First-principles data

According to revPBE, S on the N site (site 2 of 4) in alpha-Si$_{3}$N$_{4}$ (1 in 16) (remark: doubtful: it includes the strain energy of another functional's geometry) has a substitution energy of 5.92 eV.

In experiments on InP (F-43m), the surface energy is 0.86 J/m² ((110) face, fracture surface energy). According to Vashishta (force field), the (10-10) surface of wurtzite InP (P63mc) (14.5 Å film) has a surface energy of 0.50 J/m².